Computed values

- bare (100)-oriented silicon surface with asymmetric dimers in a primitive (2×2) pattern, surface Si atom (bonded to 3 Si, and to Cl of the adsorbate; 0.4 Å below the adsorbate-free surface's top heavy atom) beside reacted MoO2Cl2 (split into ClMoO2 (on Si) and Cl (on Si)), adsorption density 0.85 nm⁻²: r2SCAN+rVV10 (remark: other products may be lower) length of the shortest silicon–silicon bond 2.32 angstrom, maximum Si–Si bond length 2.40 angstrom, d(Si–Cl_ads) 2.08 angstrom